Simulation summary

Task: estimate the HSE06+D3(BJ) result for C12H4Br4O2 in P21/c.
Answer: calculated E_g^dir 1.742 eV

Task: estimate the DFT (LDA) result for C₁₀H₆S₂ in #2 (at 2 GPa).
Answer: calculated E_g^dir 2.097 eV

Task: estimate the hybrid DFT (HSE06) result for Cu₂GeS₂Te in #44.
Answer: calculated E_g^dir 1.327 eV

Q: What does r2SCAN+D3(BJ) give for SnH₈ in #119 (at 1 GPa)?
A: The calculated E_g^dir is 5.625 eV.